Crystal & Symmetry & System & Method & Remark & Defect formation energy [eV] \\
\hline
Mn2Au3 & Fmmm & neutral Au vacancy (10-fold site), 30-atom cell, Mn-rich & MACE-MPA-0 (machine-learned potential) & - & 1.29 \\
MnGaAl & P4_2/mmc & neutral interstitial H, 24-atom cell, from the pure elements & DFT (PBEsol) & - & 0.09 \\
ZrSn4S4Se6 & P3m1 & neutral Se vacancy (site 5 of 6), 45-atom cell, from the pure elements & PET-OMat-S+D3(BJ) (machine-learned potential) & - & 2.70 \\
InBiO4 & P2/c & neutral O vacancy (next to 2 Bi and 1 In), 24-atom cell, from the pure elements & r2SCAN meta-GGA & - & 1.94 \\
Pt5Zn6 & Immm & neutral Zn vacancy (13-fold site), 33-atom cell, Zn-rich & HSE06 hybrid DFT & doubtful: it includes the strain energy of another functional's geometry & 1.88 \\
Fe4PdNi7 & P-1 & neutral Ni vacancy (site 1 of 4), 24-atom cell, from the pure elements & DFT (PBEsol) & - & 1.73 \\
K2NaCoN6O12 & Fm-3 & neutral Co-on-N antisite, 44-atom cell, from the pure elements & r²SCAN+rVV10 & - & 1.30 \\
Ti3SnH & Pm-3m & neutral H vacancy, 35-atom cell, from the pure elements & optB88-vdW & doubtful: it includes the strain energy of another functional's geometry & 1.06 \\